First-principles data

(12-30)-oriented KMo₃Te₃ surface in P6₃/m, hexagonal
functional: r2SCAN+rVV10
surface formation energy: 0.3 J m-2

KLaS4 in P4/nbm, (110) surface
functional: r2SCAN+rVV10
remark: may be polar
surface formation energy: 1.0 J m-2

(20-1)-oriented YPt₈P₂ surface in C2/m, monoclinic
functional: r2SCAN meta-GGA
surface formation energy: 1.3 J m-2

(001)-oriented NiGeSb surface in P2₁/c, monoclinic, without spin polarization
functional: RPBE
surface formation energy: 0.7 J m-2